compound & space group & theory & incompressibility [GPa] & lab value \\
\hline
trigonal Hf2Te3 & P3m1 & r²SCAN+D4 & 37 & - \\
Cs2NaFe2Co10As36 & P-3 & DFT-r2SCAN & 116 & - \\
cubic NbFeRuAl & F-43m & DFT-r2SCAN & 235 & - \\
tetragonal HZO & I4_1/a & DFT-r2SCAN & 194 & - \\
tetragonal Sc2Sn3Bi & I4_1/amd & DFT-r2SCAN & 66 & - \\
Be2Al3As3Te2 & Imm2 & DFT-PBEsol & 66 & - \\
Dy16O23(O2) & P1 & DFT-r2SCAN & 151 & - \\
orthorhombic K2ZnO2 & Ibam & DFT-r2SCAN & 52 & - \\
hexagonal La3ZnAlSeS6 & P6_3 & r²SCAN+rVV10 & 55 & - \\
Sc4Zr5C6N2HF & R3m & DFT-r2SCAN & 181 & - \\
orthorhombic HfFe6Si6 & Immm & DFT-r2SCAN & 164 & - \\
L12 NbRh3 & - & DFT-r2SCAN & 275 & - \\
monoclinic lithium metavanadate & P2_1/c & r²SCAN+U & 46 & - \\
trigonal tellurium dioxide & P3_221 & r²SCAN+rVV10 & 42 & TeO2 (P41212): bulk modulus 46 GPa \\
rhombohedral RbHf3TiN5 & R3m & DFT-r2SCAN & 181 & - \\
tetragonal Fe3NiAl4 & P4/mmm & DFT-r2SCAN & 143 & - \\
orthorhombic Sr7AgCu24O32 & Cmmm & r²SCAN+U & 95 & - \\
tetragonal Hf2Ge & I4/mcm & DFT-r2SCAN & 142 & - \\
trigonal Hf9Al8B12 & P-3m1 & DFT-r2SCAN & 154 & - \\
K2Ba4Ni5TeO18 & P-3m1 & r²SCAN+U & 80 & - \\
triclinic Sr4La2Bi2Zn3NiTa4O24 & P-1 & DFT-r2SCAN & 130 & - \\
triclinic LaBi15W8O48 & P1 & r²SCAN+rVV10 & 65 & - \\
MgS & P4mm & DFT-r2SCAN & 72 & MgS (Fm-3m): bulk modulus 78.9 GPa \\
trigonal Hf2ZrGe2C2 & P-3m1 & DFT-r2SCAN & 161 & - \\
hexagonal Ca3Pd15Bi2 & P6_3/mmc & DFT-r2SCAN & 120 & - \\
SrLaMnAlO6 & P4/nmm & r²SCAN+rVV10 & 204 & - \\
YIr2O6 & P-31m & DFT-r2SCAN & 165 & - \\
ThCoGa & C2/m & DFT-r2SCAN & 104 & - \\
rhombohedral Ca2Mg7NiTe9 & R3m & r²SCAN+rVV10 & 52 & - \\
Be2TiO4 & R-3 & DFT-r2SCAN & 156 & - \\
orthorhombic Na9Al3Sb2As4 & Ibam & r²SCAN+rVV10 & 24 & - \\
tetragonal Hf2HSe & P4/nmm & r²SCAN+rVV10 & 80 & - \\